Simulation summary

compound	symmetry	system	theory	remark	magnetic moment [μB/atom]	experiment
Ba2Mn2Sb3Bi	Immm	-1.5% (001) biaxial strain	PBE	-	0.00	-
Cr2F3Cl3	-	freestanding sheet, uniaxial strain of +2.4% in the sheet plane, transverse to the shortest primitive vector	PBE	-	0.75	-
inverse trirutile Cr2WO6	P42/mnm	collinear AFM, moments changing sign from one (100) plane to the next	RPBE	-	0.00	-
CoPd	R-3m	+0.75% axial strain in the [0001] direction	PBE	-	1.08	unstrained CoPd (phase not stated): saturation moment per atom = 1.16 μB
TiPSe3	-	freestanding sheet	PBEsol	doubtful	0.20	-
Ru2Co2Cu3Al7	P4mm	P = 12 GPa	MS2	-	0.03	-
Fe4STe3	Pmm2	-1% biaxial strain in the (100) plane	r2SCAN	-	1.22	-
Fe6CoPd	Amm2	-	r2SCAN	-	2.38	-